Ba2InNbO6 (space group P4/mmm) by r2SCAN (remark: doubtful: it includes the strain energy of another functional's geometry) → formation energy -2.82 eV/atom
Au4Ag5In3 (space group P3m1) by PET-OMat-S (machine-learned potential) → formation energy -0.11 eV/atom
HfSeTe (space group P3m1) by LDA → formation energy -1.07 eV/atom
Fe<sub>2</sub>CoNi<sub>5</sub> (space group Pmmm, #47) by WC (remark: doubtful: it includes the strain energy of another functional's geometry) → formation energy -0.09 eV/atom
CdZnW2O8 (space group P2) by PBEsol → formation energy -1.94 eV/atom
Mo4S3 (space group R-3m) by LDA → formation energy -0.24 eV/atom
Pb<sub>2</sub>BiPS<sub>6</sub> (space group C2/m, #12) by RPBE → formation energy -0.19 eV/atom
CsSbI<sub>4</sub> (space group Cmmm, #65) by PBEsol → formation energy -0.87 eV/atom
TaIrO<sub>4</sub> (space group P2<sub>1</sub>/c, #14) by PBEsol → formation energy -1.91 eV/atom
ThSi (thorium monosilicide) (space group P6<sub>3</sub>/mmc, #194), initial structure: wurtzite by MACE-MPA-0 (machine-learned potential) → formation energy -0.18 eV/atom; vs measured: ThSi (Pnma): formation enthalpy -126 kJ/mol, or -0.653 eV/atom (298 K)
GeSnO<sub>4</sub> (space group C2, #5) by optB88-vdW → formation energy -1.53 eV/atom
HfCo<sub>3</sub>B<sub>2</sub> (space group P6/mmm, #191) by PBE → formation energy -0.59 eV/atom
GeZrO3 (space group P4mm) by MACE-MPA-0 (machine-learned potential) → formation energy -2.37 eV/atom
NbW2CN2 (space group P-6m2) by PBEsol → formation energy -0.71 eV/atom
MoGeSi (space group I4mm, #107) by SevenNet-0 (machine-learned potential) → formation energy -0.38 eV/atom
ScTiO<sub>3</sub> (space group R3m, #160) by r2SCAN → formation energy -3.14 eV/atom